Simulation summary

Within PBEsol, Au1 Cl3 K4 (Pm-3m) is found to have a volume per atom of 32.0 Å³ per atom.

Nb3 Te4 (P63/m) was studied in vdW-DF-cx, where its electronic density of states near the Fermi level (within about 0.4 eV) equals 0.438 states/eV per atom.

Cu4 K4 S3 Se1 (Imm2) was studied in PBEsol, where its average electron effective mass equals 0.11 m_0.

Ba2 Cd1 Cu1 (R3m) was studied in r²SCAN, where its electronic density of states near the Fermi level (within about 0.2 eV) equals 0.879 states/eV per atom and its mean carrier speed at the Fermi energy equals 3.782 10⁵ m/s.

Au2 Rh1 Y1 (P4/mmm) was studied in PBEsol, where its volume per atom equals 17.6 Å³ per atom.

zinc-blende Si0.5Ge0.5 (F-43m) (biaxially strained by +1.5% in the (111) plane) was studied in SevenNet-l3i5 (machine-learned potential), where its strain energy equals 4.596 meV atom⁻¹ and its average in-plane normal stress (+ tensile, − compressive) equals 2.196 GPa.

Within PET-OMAD-S (machine-learned potential), Ba2BN2Br (R-3m) is found to have a volume per atom of 24.8 Å³ per atom.

Within rMS-RPBEl, CaCo2SiSb (I4mm) (-1.2% biaxial strain in the (001) plane) is found to have an electronic density of states near the Fermi level (within about 0.2 eV) of 0.425 states/eV per atom.